[DFT-r2SCAN] Ca7Al5Si5H3 (P-6m2): volume = 20.9 Å³/atom
[r2SCAN+rVV10 with independent particles and HSE06's gap, at 1064 nm] NaNbTe2 (P63/mmc), gap: HSE06, wavelength: 1064, thickness: 500: refractive index at 1064 nm, if that lies below the direct gap = 4.76, birefringence at 1064 nm, if that lies below the direct gap = 2.177